DFT results

| crystal | space group | functional | incompressibility [GPa] | measured |
|---|---|---|---|---|
| I3Br2Cl | No. 63 | r²SCAN+rVV10 | 12 | - |
| LiF | No. 38 | r²SCAN+rVV10 | 32 | LiF (NaCl structure, Fm-3m): bulk modulus 67.1 GPa (298 K, adiabatic) |
| GaHfCu2 | No. 225 | r²SCAN | 149 | - |
| MgPdSi | P-62m | r²SCAN | 118 | - |
| YMgSn | P63/mmc | r²SCAN | 58 | - |
| CuNiZr4 | No. 97 | r²SCAN | 118 | - |
| Zn2CuNiLa2 | No. 26 | PBE | 64 | - |
| ThScMn4 | Cmc21 | r²SCAN | 61 | - |